Calculated properties

amorphous Al2O3 with 7.2 OH per nm², surface Al atom (bonded to 4 O, and to O of the adsorbate; 1.5 Å below the adsorbate-free surface's top heavy atom) beside reacted HCHO (turned into CH3O2 (with OH from the slab, on Al)), coverage 0.90 per nm²; r2SCAN on r2SCAN+rVV10 geometries (remark: one small patch, and a learned potential made the glass; the surface is metastable, as it has a lower form; other products may be lower); ground-state q_Bader(Al) 2.50 e; Bader charge of Al with the core hole (hole charge included) 2.95 e